Simulation summary

Ba2Au4ZnGaIn2 in C222 by HSE06 (remark: without LO-TO splitting) -> highest-frequency Γ mode without LO–TO splitting 148 cm⁻¹